{"formula": "complex of one nitrogen vacancy and 2 hydrogen atoms near the interface of Si3N4 on the polar surfaces of GaN", "case": "1.4 Å into the GaN from interface 1, the Ga face, (0001), of GaN against Si3N4", "xc": "HSE06", "remark": "one site in one model; one charge is only metastable; its depth differs with its charge; this method missed its lab check", "defect transition level (+1/0) above EV of GaN [eV]": 3.53, "defect transition level (+1/-1) above EV of GaN [eV]": 3.44, "defect transition level (0/-1) above EV of GaN [eV]": 3.35}
{"formula": "interstitial O in the near-interface region of the HfO2/GaN(0001) system", "case": "0.5 Å into the GaN from interface 1, the Ga face, (0001), of GaN against HfO2, bonded to 4 Ga at charge +1, bonded to 1 Ga + 1 Hf + 1 N at charge 0", "xc": "r2SCAN", "remark": "one site in one model; includes a wider rearrangement of the stack; the defect moves or rebonds away from this site; its depth differs with its charge; the same calculation in HSE06 missed its lab check", "defect transition level (+1/0) above EV of GaN [eV]": 0.89}
{"formula": "N vacancy near the heterointerface of Al0.5Ga0.5N grown pseudomorphically on GaN(0001)", "case": "6.0 Å into the Al0.5Ga0.5N from interface 1, the Ga face, (0001), of GaN against Al0.5Ga0.5N, at a site bonded to 2 Al + 2 Ga", "xc": "HISS", "remark": "one site in one model; one charge is only metastable; the same calculation in HSE06 missed its lab check", "defect transition level (0/-1) above EV of GaN [eV]": 4.19}
{"formula": "interstitial O near the interface of Al2O3 on GaN(0001)", "case": "3.8 Å into the amorphous Al2O3 from interface 1, the Ga face, (0001), of GaN against Al2O3, bonded to 2 Al + 1 Ga at charge 0, bonded to 2 Al + 1 Ga at charge -2", "xc": "HISS", "remark": "one site in one model; a metastable level in HSE06; includes a wider rearrangement of the stack; the defect moves or rebonds away from this site; the same calculation in HSE06 missed its lab check", "defect transition level (-1/-2) above EV of GaN [eV]": 0.77}
{"formula": "interstitial O in the near-interface region of the Al2SiO5/GaN(0001) system", "case": "4.6 Å into the amorphous Al2SiO5 from interface 2, the N face, (000-1), of GaN against Al2SiO5, bonded to 2 Al + 1 O at charge 0, bonded to 2 Al at charge -2", "xc": "HSE06", "remark": "one site in one model; includes a wider rearrangement of the stack; the defect moves or rebonds away from this site; its depth differs with its charge; this method missed its lab check", "defect transition level (0/-2) above EV of GaN [eV]": 1.23, "(0/-2) charge transition level below the CBM of GaN [eV]": 1.98, "thermodynamic charge-state transition energy (0/-2) measured from the valence band top of amorphous Al2SiO5 [eV]": 2.11, "conduction band minimum of amorphous Al2SiO5 minus the (0/-2) charge transition level [eV]": 3.60}
{"formula": "V_N near the SiO2/GaN(1-100) interface", "case": "1.7 Å into the GaN from interface 1, at a site bonded to 4 Ga", "xc": "HISS", "remark": "one site in one model; one charge is only metastable; the same calculation in HSE06 missed its lab check", "defect transition level (-2/-3) above EV of GaN [eV]": 4.98}